r2SCAN run on Al2Zn5Ag4 (P2/m) finished: minimum Ag–Zn interatomic distance = 2.67 angstrom, minimum Zn–Al interatomic distance = 2.69 angstrom
r2SCAN+rVV10 shifted to the HSE06 gap run on C12H28BrN (I-4) finished: n_∞ = 1.60, electronic part of the relative permittivity (ε_el) = 2.56, refractive index n (λ = 589 nm) = 1.62, long-wavelength birefringence = 0.005, Δn at 589 nm = 0.005, Abbe number = 54
r2SCAN run on Al3PtBa (I4mm) finished: electric field gradient (EFG) V_zz at barium nuclei = 7.11 ×10²¹ V/m², (V_xx − V_yy)/V_zz at the Ba site = 0.00, absolute value of eQV_zz/h at the barium nucleus = 40.6 MHz, frequency of the uppermost Ba NQR line = 20.3 MHz
r2SCAN run on Ru5ZrSc2B2 (P4/mbm) finished: Im ε_inter at ħω = 3 eV = 22, Im ε_inter at ħω = 5 eV = 14
r2SCAN run on SnGaRbF6 (P3) finished: electron effective mass m* = 0.90 mₑ
r2SCAN run on ScRh4ZnGa2 (P4/mmm) finished: mean imaginary part of the interband dielectric function from 800 to 2500 nm = 24
r2SCAN run on Ga3Pt4MgY2 (P-4m2) finished: n(Ga 4p) per atom summed over filled states = 2.5, centre of gravity of the occupied Ga 4p states with respect to the Fermi energy = -3.53 eV
r2SCAN shifted to the HSE06 gap run on GaSnO2F (P4mm) finished: n_∞ = 2.01, electronic part of the relative permittivity (ε_el) = 4.04, refractive index n (λ = 589 nm) = 2.07, long-wavelength birefringence = 0.080, Δn at 589 nm = 0.088, Abbe number = 22
r2SCAN run on BeCs2H4 (Pnma) finished: electron effective mass m* = 1.30 mₑ
r2SCAN+U run on PaMn4Li3O12 (Im-3) finished: magnetic moment at the Mn site = 2.60 μ_B, magnetic moment at the Pa site = 0.04 μ_B
r2SCAN run on NpAuSr2S5 (Cmc21) finished: atomic volume = 24.2 A^3/atom
r2SCAN+rVV10 run on NiLa6As2 (P-62m) finished: average atomic basin volume of lanthanum from Bader analysis = 26.6 Å^3, average atomic basin volume of nickel from Bader analysis = 24.5 Å^3, average atomic basin volume of arsenic from Bader analysis = 31.5 Å^3
r2SCAN run on Y2Au2Al (P4/mbm) finished: (ρλ)_max (worst transport axis) = 21.3 ×10⁻¹⁶ Ω m²
r2SCAN+U run on Bi2NiCoO6 (P21/c) finished: minimum Co–O interatomic distance = 1.92 angstrom, minimum Ni–O interatomic distance = 2.04 angstrom, minimum Bi–O interatomic distance = 2.24 angstrom
r2SCAN run on FeGd4O4Se4 (C2/m) finished: density of states at the Fermi level = 0.18 per eV per atom
r2SCAN run on α-OsP4 finished: distance between nearest phosphorus atoms = 2.18 angstrom, minimum Os–P interatomic distance = 2.38 angstrom